Calculated properties

| Compound | Symmetry | System | Theory | Remark | Result |
|---|---|---|---|---|---|
| amorphous Si3N4 with 4.3×10¹⁴ cm⁻² NH2 and 4.3×10¹⁴ cm⁻² NH | - | reaction [C5H7O2]* + Mo(NMe2)4 → NMe2* + [C5H7O2]Mo(NMe2)3 (Mo(NMe2)4 = tetrakis(dimethylamido)molybdenum) at a full inhibitor layer of acetylacetone (enol) (bound by Hacac + NH2* → C5H7O2* + NH3; 3.4 per nm²), less one molecule per cell,, in-plane cell area 1.16 nm², pressure of the gas 10 Pa | transition-state theory on r2SCAN+rVV10 | not checked against measurements; from a constrained structure, not a true saddle; its edge-sharing tetrahedra may be unusually reactive; one patch of a glass that a learned potential made; the slab has a lower form; with estimated vibrations | lg(A/s⁻¹) for the forward reaction of the adsorbed reactant, T = 250 °C 13.1; lg(k/s⁻¹) for the reaction starting from the adsorbed state, 250 °C -26.8 |
| a-SiO2 slab with 4.1 surface OH per nm² | - | reaction C2H5O* + H2O → EtOH + OH* at a full inhibitor layer of ethanol (bound by EtOH + OH* → C2H5O* + H2O; 3.4 per nm²), in-plane cell area 1.45 nm², pressure of the gas 10 Pa | transition-state theory on ωB97M-V//r2SCAN+rVV10 | r2SCAN+rVV10 missed its lab check on layers' densities and losses; one patch of a glass that a learned potential made; the slab has a lower form | E_a for desorption of the gaseous product (Arrhenius, 250 °C) 0.50 eV; decadic logarithm of the rate constant for release of the gaseous product from the surface in s⁻¹ at 250 °C 11.4 |
| intermediate of the gas-phase reaction MoO2Br2 + SiH3OSiOSiH3 → MoO2(SiBr(OSiH3)2)Br | - | singlet, with both the old and the new bonds; second reactant: a molecular model of a twofold Si, which is a silylene; surface modeled: silica | PW6B95-D3(BJ)//ωB97X-D3(BJ) | not checked against measurements | enthalpy minus the summed enthalpies of the isolated reactants, all at 298 K -113.5 kJ/mol |
| wurtzite Al0.67Sc0.33N with B on 16.7% of the cation sites | - | (0001) film at -2% biaxial strain, one quasi-random Al24Sc16B8N48 cell | r²SCAN | not checked against measurements | static dielectric tensor component ε_11 = ε_22 at constant strain (3 ∥ c) 11.04; ε_33^S (static) 15.66 |
| pristine tungsten (110) substrate | - | C atom (bonded to H, N and C, and to 2 W of the surface) of intact adsorbed pyridine, adsorbate coverage of 0.88 per nm² | RPBE ΔSCF on r2SCAN+rVV10 geometries | not checked against measurements | core-level C 1s binding-energy shift (relative to C bonded to H, N and C in gaseous pyridine, after adding the adsorbate-free surface's work function) -1.29 eV |
| CH3CH2C(O)CHCCHCH(ads) → CH3CH2C(O)CHCCHC(ads) + H(ads) on the Ir(211) surface | - | - | rev-vdW-DF2 | not checked against measurements | reaction energy with each species adsorbed separately -0.28 eV |
| InGaZnO4 (amorphous) | - | O atom (bonded to 3 In at 2.05 to 2.12 Å), sample 1, generated by quenching, no defect introduced | r2SCAN with semicore states | such values missed their lab check; a learned potential made the glass | C_Q(¹⁷O) 4.88 MHz |
| solid Pt(C9H5F5NO)2 (C9H5F5NO has SMILES [O-]C(=Cc1ccccn1)C(F)(F)C(F)(F)F) | - | hypothetical molecular crystal, P21/c, primitive cell containing 2 f.u., structure prototype: the Pd analog | PBE0-D4//rev-vdW-DF2 | the same calculation in rev-vdW-DF2 missed its lab check on differences between like compounds | sublimation energy at 0 K without ZPE 149.2 kJ/mol; subl. enthalpy (298 K, ΔE_static − 2RT approximation) 144.2 kJ/mol; D4 contribution to ΔE_sub (static) 169.5 kJ/mol |
| Mo(CO)6(g) + 2 SiCl4(g) + 4 H2(g) → MoSi2(s) + 6 CO(g) + 8 HCl(g) | - | - | CCSD(T) with measured sublimation enthalpies and rev-vdW-DF2's formation energy of the solid | - | ΔH_rxn(298 K) 6.86 eV |
| the aqueous cleavage of the Si-F bond of SiH(SiH3)2-F (a cluster model of silicon after a halogen's etch) by water | - | 3 further explicit waters, in pure water, associative path | ωB97M-V/C-PCM//B3LYP-D4 | this method missed its lab check | G_rel of the reactant complex (RC) at 25 °C, with the infinitely separated reactants set to zero 20.6 kJ/mol; ΔG(INT) vs. separated reactants (adduct, 25 °C) 78.9 kJ/mol; relative Gibbs energy of the post-reaction complex (25 °C, separated reactants as zero) 33.5 kJ/mol |
| hydroxylated monoclinic ZrO2(-111), with 4.5 bridging OH per nm² | - | C atom (in C5H7O2; bonded to H and 2 C) of reacted acetylacetone (enol) (split into C5H7O2 (on Zr) and H (on O)), coverage 0.75 per nm² | PBEsol ΔSCF on r2SCAN+rVV10 geometries | its lab check passed, but had no case like this; other products may be lower | E_B(C 1s) (adsorbate-free surface E_vac = 0, calibrated to one experimental line) 289.06 eV |
| SiGe:P (F-43m, N_P = 2.2×10²⁰ cm⁻³, 0.926% of Ge sites) | - | non-SOC calculation, ordered alloy host at its undoped r2SCAN lattice constants, periodic neutral impurity array | r²SCAN | the same calculation in HSE06 missed its lab check | computed energy gap change due to doping, between the band edges of host character -0.010 eV |
| molybdenum (Mo) | Im-3m | freestanding 3-nm-thick (100)-oriented thin film, 19 atomic layers thick, [001] transport at 300 K, states projected onto atom-centered spheres | r²SCAN | - | fraction of the ballistic conductance carried by surface states (more than 75% of their weight within 5 Å of the surface) 26 % |
| the Σ3 (110) twist grain boundary in diamond-cubic Si | - | - | GGA-PBEsol | from thin grains and few k-points, so it can be tenths of an eV off | highest occupied level relative to the bulk VBM -0.05 eV; lowest unoccupied state relative to the bulk CB minimum 0.12 eV |
| BaCuBi | P6_3/mmc | r2SCAN-relaxed structure | LAK + Boltzmann transport with a constant mean free path | not checked against measurements; without dispersion, so weakly bound layers or chains may lie too far apart; its Fermi surface is small, so slight doping could change this greatly; it has a gap, or nearly one, in some functional, so may be no metal | three-axis-averaged transverse orbital Δρ/ρ(0) at Bℓ = 100 T nm (ℓ the mean free path) 7.4 %; three-axis-averaged transverse orbital Δρ/ρ(0) at Bℓ = 1000 T nm (ℓ the mean free path) 360 %; orbital contribution to the longitudinal magnetoresistance at Bλ = 100 T nm, averaged over x, y and z 0.14 %; orbital contribution to the longitudinal magnetoresistance at Bλ = 1000 T nm, averaged over x, y and z 1.3 % |
| pristine ruthenium (0001) surface | - | one impact of a neutral 25 eV F atom, normal incidence, aimed 0.1 Å from the topmost Ru atom, impact parameters 0.10 Å to top-layer Ru and 1.48 Å to Ru lying 2.0 Å below the top, slab temperature 0 K, depth measured from the topmost host atom (negative above it) | r2SCAN molecular dynamics | one trajectory, not a mean | nearest-neighbor distance of the projectile at t = 25.4 fs 3.10 Å |